Calculated properties

a vacuum-separated HfO2 (211) slab containing 5 cation planes and constructed from the antipolar orthorhombic structure (space group Pbca) (indexed on a 10.0 × 5.2 × 5.0 Å cell, in-plane lattice relaxed, with areas as cut, bare) was studied in one-shot HSE06 on r2SCAN+rVV10 orbitals and geometries (remark: not checked against measurements), where its surface energy (mean of both faces) equals 1.20 J/m², its energy difference E − Em (m: bulk monoclinic P21/c phase) equals 391.2 meV per cation and its polymorph energy of the bulk from which the slab was cut, measured from the monoclinic (P21/c) bulk equals 56.9 meV per cation.
an isolated slab with 6 metal-atom layers built from bulk P21/c ZrO2 in the (010) orientation (with 1 × (3 O replaced by 2 N) on each face per 27 Å² cell) was studied in r2SCAN+rVV10 (remark: not checked against measurements), where its surface energy (mean of both faces, relative to the crystal and free NH3 and H2O at 0 K) equals 5.29 J/m², its E_form referenced to monoclinic P21/c bulk and free molecular NH3 and H2O at 0 K equals 1473.5 meV per cation, its total energy change from the clean film per replacement of 3 O by 2 N, with NH3 uptake and H2O release (exothermic if negative) equals 6.162 eV, its abs. face-to-face vacuum-level offset equals 0.00 eV and its ionization energy shift with respect to the bare film (referenced to the bulk band edge, average of both faces) equals 0.00 eV.
a vacuum-separated Hf0.5Zr0.5O2 (201) slab containing 8 cation planes and constructed from the antipolar orthorhombic structure (space group Pbca) (indexed on a 10.0 × 5.2 × 5.1 Å cell, Hf and Zr in alternate planes, bare) was studied in PBEsol on r2SCAN+rVV10 geometries (remark: not checked against measurements), where its surface energy (mean of both faces) equals 1.53 J/m², its energy difference E − Em (m: bulk monoclinic P21/c phase) equals 485.6 meV per cation, its polymorph energy of the bulk from which the slab was cut, measured from the monoclinic (P21/c) bulk equals 40.9 meV per cation and its abs. face-to-face vacuum-level offset equals 0.01 eV.